{"formula": "Bi₂InO₄F", "sg": "P2/m", "xc": "hybrid DFT (HSE06)", "calculated Eg^dir [eV]": 2.82}
{"formula": "perovskite CaSnO₃", "xc": "hybrid DFT (HSE06)", "calculated Eg^dir [eV]": 4.33, "crystal density [g/cc]": 5.57, "decomposition energy ΔEd (compound minus competing phases) [meV per atom]": -9, "experiment": "density = 5.572 g/cm³ (perovskite type, X-ray cell volume)"}
{"formula": "Y₄Bi₈Ta₃NbO₂₈", "sg": "P2/m", "xc": "r2SCANh", "calculated Eg^dir [eV]": 2.95, "calculated band gap with SOC [eV]": 2.31, "crystal density [g/cc]": 8.39, "decomposition energy ΔEd (compound minus competing phases) [meV per atom]": 62}
{"formula": "KNa2GdBr6", "sg": "R3", "xc": "hybrid DFT (HSE06)", "calculated Eg^dir [eV]": 5.57, "calculated band gap with SOC [eV]": 5.25}
{"formula": "Gd₃NbO₇ (gadolinium niobium oxide)", "sg": "Cmcm", "xc": "hybrid DFT (HSE06)", "calculated Eg^dir [eV]": 4.55, "calculated band gap with SOC [eV]": 4.28}
{"formula": "AcSb", "sg": "Fm-3m", "xc": "hybrid DFT (HSE06)", "calculated Eg^dir [eV]": 0.63}
{"formula": "Ba₂Sc₂O₅ (barium scandium oxide)", "sg": "Pbam", "xc": "hybrid DFT (HSE06)", "calculated Eg^dir [eV]": 4.33}
{"formula": "Cs₃W₂N₅ (cesium tungsten nitride)", "sg": "I4₁", "xc": "DFT (r2SCAN)", "calculated Eg^dir [eV]": 2.34}
{"formula": "MgZnSeS", "sg": "P3m1", "xc": "r2SCANh", "calculated Eg^dir [eV]": 3.19, "calculated band gap with SOC [eV]": 3.07, "crystal density [g/cc]": 3.66, "decomposition energy ΔEd (compound minus competing phases) [meV per atom]": 24}
{"formula": "RuPS", "sg": "P2₁/c", "xc": "hybrid DFT (HSE06)", "calculated Eg^dir [eV]": 1.83}
{"formula": "Al₁₇O₂₁N₃", "sg": "P1", "xc": "hybrid DFT (HSE06)", "calculated Eg^dir [eV]": 5.93, "crystal density [g/cc]": 3.72, "decomposition energy ΔEd (compound minus competing phases) [meV per atom]": 50}
{"formula": "PrIO₅", "sg": "C2/c", "xc": "hybrid DFT (HSE06)", "remark": "4f levels left out", "calculated Eg^dir [eV]": 3.34, "calculated band gap with SOC [eV]": 3.14}